We ran r²SCAN on a Sn_Ga center in monoclinic InGaZnO4 (indium gallium zinc oxide) in P2/m (Ga and Zn ordered in rows, charge +1, atom: Ga with 5 O at 1.88 to 2.25 Å, 3.2 Å from the defect) and found that its ground-state Bader charge of Ga is 1.92 e and its defect-induced change in the Bader charge on gallium is -0.01 e.
When one H2 molecule on free-standing pristine graphene is calculated with HSE06-D3(BJ) on r²SCAN+rVV10 geometries (remark: r2SCAN+rVV10 missed its lab check on the few such cases measured), the physisorption binding energy E_b (negative for a bound state) is -0.062 eV.
We ran rev-vdW-DF2 on the H-transfer step from adsorbed CCHCH2CCCH2CH2CHO to the Ir(211) surface, CCHCH2CCCH2CH2CHO* → CCHCH2CCCH2CH2CO* + H* (remark: this method missed its lab check) and found that its activation barrier relative to the adsorbed reactant is 0.42 eV.
We ran rev-vdW-DF2 on the reaction CH2C(O)O* → CHC(O)O* + H* on Ru(10-11) (remark: not checked against measurements) and found that its reaction energy relative to isolated adsorbed species, without coadsorbate interactions is 0.08 eV.
We ran ωB97M-V//ωB97X-D3(BJ) on the dissociation of gaseous WHCl4⁺ into WCl4 and H⁺ (remark: not checked against measurements) and found that its dissociation energy at 0 K is 6.96 eV.
We ran HSE on O_i defect in amorphous In-Ga-Zn oxide, cation ratio In:Ga:Zn = 1:4:1 (at a site where it rests at charge 0 as a peroxide ion, with O bonded to Ga at 1.95 Å, Ga at 2.09 Å, and O bonded to Ga at 1.92 Å, Ga at 1.96 Å) (remark: a learned potential made the glass; not checked against measurements, and a related check on crystals missed; one site in one model) and found that its (0/2-) defect level above the top of the valence band is 1.26 eV.
We ran HSE06 ΔSCF on r²SCAN+rVV10 geometries on a Cl atom (in Cl2Si; bonded to Si; one of 2 alike) of the adsorbed product of the step O-H* + O-SiCl3* → (O)2SiCl2* + HCl (earlier: SiCl4 binds at O-H and loses Cl as HCl) on amorphous SiO2 with 4.1 OH per nm² (coverage 0.69 per nm²) (remark: its lab check passed, but had no case like this; one small patch, and a learned potential made the glass; the surface is metastable, as it has a lower form; the product may have lower forms) and found that its BE(Cl 2p3/2) relative to E_vac of the surface prior to adsorption (single-line experimental calibration) is 206.16 eV.
We ran RPBE-D3//r²SCAN+rVV10 on CF2 adsorbed on Si(110), with one H on each top Si atom (coverage 0.80 per nm², reacted: CHF2 (with H from the surface, on Si)) (remark: not checked against measurements; other products may be lower) and found that its reactive chemisorption energy, gas-phase reference (negative = exothermic) is -2.37 eV.
We ran r²SCAN+rVV10 on tricarbonyl(trimethylenemethane)ruthenium adsorbed on a full inhibitor layer of ethanol (bound by EtOH → C2H5O* + ½ H2; 5.4 per nm²) on bare Co(0001) surface (1.47 nm² cell) (remark: not checked against measurements) and found that its E_ads of the molecule (negative = bound) is -0.39 eV.
We ran r²SCAN+rVV10 on the etch step CF3I(g) → CF2 (on 1 N) + F (on 1 Si) + I (on 1 Si) (CF3I breaking its C-I bond) on bare (0001) surface of β-Si3N4 (1.50 nm² cell) (remark: not checked against measurements; the surface is metastable, as it has a lower form) and found that its adsorption energy of the pre-reaction complex (negative if exothermic) is -1.23 eV and its relative energy of the product (separated reactants = 0) is -5.14 eV.
When C on O's site next to interstitial H in monoclinic HfO2 in P21/c (on the O site with 3 Hf neighbours at a mean 2.08 Å, net spin 0 μB at charge +3 and 1 μB at charge +2, in a metastable form at charge +3) is calculated with HSE (remark: it has rearranged away from the named sites; one charge is never the lowest (negative U); the carrier changes its orbital on the way; one vibration describes it poorly; the host also self-traps holes; from an extrapolated curve; such barriers missed their lab check, and real ones can be far lower), the Marcus activation energy for hole capture by the defect in charge state +2 is 0.03 eV.
We ran ωB97M(2)//PBE0-D3(BJ) on the gas-phase reaction Al(CH3CH(CH2)CH3)2(Me-amd) → Al(CH3CH(CH2)CH3)(Me-amd) + CH3CH(CH2)CH3 (Me-amd: N,N'-dimethylacetamidinate) (remark: not checked against measurements) and found that its molar enthalpy of reaction at 298 K is 346.6 kJ mol⁻¹.
We ran PBE0-D3(BJ) on r²SCAN+rVV10 geometries on one He atom in amorphous ZrSiO4 (at one cell's lowest site, centred 2.71 Å from the nearest atom of the undisturbed glass, closest contact He to O 2.72 Å) (remark: not checked against measurements; a learned potential made the glass) and found that its solution energy E_sol (gas-phase reference, negative = bound) is 0.03 eV.
When hexagonal TaN (tantalum(III) nitride) in P-6m2 (WC-type structure, under a constant hydrostatic pressure of 4 GPa, in shear on (0001) along [1-100], other stresses relaxed, stress and strain counted from the hydrostatic state) is calculated with r²SCAN, the ε_⊥ (normal to the slip plane) at shear strain γ = 1.4% is 0.0 %, the ε_⊥ (normal to the slip plane) at shear strain γ = 3.5% is 0.1 %, the ε_⊥ (normal to the slip plane) at shear strain γ = 7% is 0.2 %, the ε_⊥ (normal to the slip plane) at shear strain γ = 10.5% is 0.5 %, the ε_⊥ (normal to the slip plane) at shear strain γ = 14% is 0.9 % and the ε_⊥ (normal to the slip plane) at shear strain γ = 16.1% is 1.1 %.
When the gas-phase reaction Ir(allyl)(CO)2 → Ir(CO)2 + allyl is calculated with a collision-limit estimate on ωB97M-V//PBE0-D3(BJ) (remark: not checked against measurements; spin-orbit coupling is treated only roughly), the upper bound on log10(k∞/s⁻¹) at 200 °C is -16.8, the upper bound on log10(k∞/s⁻¹) at 300 °C is -10.6 and the upper bound on log10(k∞/s⁻¹) at 400 °C is -6.2.
When a Si vacancy near the interface of SiO2 on Si(001) under 1.5% biaxial compression (2.1 Å into the Si from interface 1, at a site bonded to 4 Si) is calculated with HSE (remark: one site in one model; this method missed its lab check), the ε_vert(-1→-2) − E_V(Si) is 1.22 eV, the relaxation energy after the vertical transition from charge -1 to -2 is 0.28 eV, the ε_vert(-2→-1) − E_V(Si) is 0.64 eV, the relaxation energy after the vertical transition from charge -2 to -1 is 0.31 eV and the configuration-coordinate difference ΔQ between the -1 and -2 charge states is 2.7 amu^½ Å.